Si5C (#156), B substitutional on C (B_{C}), 1 out of 4 / GGA-PBE / electronic DOS in a window of about ±0.4 eV centered on the Fermi energy: 0.115 states/eV per atom
wurtzite mercury(II) sulfide(10-10) surface (#186), 14.7 Å slab / PET-MAD-S 1.6 (machine-learned potential) / surface energy: 0.21 J m-2
Bi2InSbTe6 (#8) / PBE+D3(BJ) / a-axis length: 7.490 Å / b-axis lattice constant: 4.324 Å / c-axis lattice parameter: 20.03 Å / mass density: 7.327 g/cm³ / average nearest-neighbor distance: 3.038 Å / mean In–neighbor distance (6 nearest neighbors): 3.024 Å
Ba2SrSc2S6 (#107) / PET-MAD-S 1.6 (machine-learned potential) / average volume per atom: 27.2 Å³/atom
ordered NbW0.5Mo0.5S4 (#25) / r2SCAN+D3(BJ) / electronic DOS in a window of about ±0.4 eV centered on the Fermi energy: 0.460 states/eV per atom
beta-tungsten monoboride(001) surface (#63), 6.2 Å slab / PET-MAD-S 1.6 (machine-learned potential) / surface energy: 3.53 J m-2
TiGeSi(001) surface (#15), 6.5 Å slab / r2SCAN+rVV10 / vacuum work function: 4.05 eV
tetragonal AGS(110) surface, 6.1 Å slab / r²SCAN / surface energy: 0.47 J m-2